First-principles data

At the a mean-field microkinetic model on r2SCAN+rVV10//rev-vdW-DF2 (worse than guessing on published processes) level, thermal atomic layer deposition of iridium on Ir(111) with Ir(EtCp)(CO)₂ as precursor, NH3 as first co-reactant and H2 as second co-reactant (doses: 10 Pa for 2 s then 100 Pa for 10 s then 100 Pa for 10 s, with 5 s purges) (remark: this model missed its lab check; the precursor already loosens a ligand as it lands; the model has no sink for the precursor's carbon, so any that stays limits growth; no growth of Ir; that may be false, as this functional puts deposition too far uphill; not yet steady) shows a net Ir growth per cycle (100 °C) of 0.0083 atoms/nm².